Simulation summary

Crystal & Symmetry & System & Theory & Remark & Isotropic hf interaction constant a of ⁶⁹Ga [MHz] & Anisotropic part (A∥ − a$_{iso}$)/2 of the ⁶⁹Ga hyperfine interaction [MHz] \\
\hline
wurtzite gallium nitride & - & gallium-site manganese (MnGa), charge -1, spin 5/2, about C3v symmetry, nucleus: Ga with 4 N at 1.90 to 1.96 Å, 3.19 Å from the atom with the most spin, mean of 6 alike & PBEsol on HSE06 geometries & the isotropic part lacks core polarization & 11.8 & 0.57 \\
β-gallium oxide & C2/m & nitrogen in an interstitial position ($\mathrm{N_{i}}$), charge 0, spin 1/2, about C1 symmetry, nucleus: Ga with 1 N at 1.94 Å and 5 O at 1.95 to 2.15 Å, 1.94 Å from the atom with the most spin & PBEsol on HSE06 geometries & the isotropic part lacks core polarization & -105 & 1.96 \\
InGaZnO4 & P2/m & Zn on Ga's site next to Zn on Ga's site, Ga and Zn ordered in rows, charge 0, spin 1, about C2h symmetry, nucleus: Ga with 5 O at 1.86 to 2.20 Å, 3.8 Å from the atom with the most spin, mean of 4 alike & DD-PBE0 on HSE06 geometries & the isotropic part lacks core polarization & -2.96 & 0.21 \\